r2SCAN meta-GGA gives the B2 HgLi(100) surface (terminated by a half-occupied layer of Li over Hg) a direction-averaged surface stress (tensile positive) of 0.3 N/m.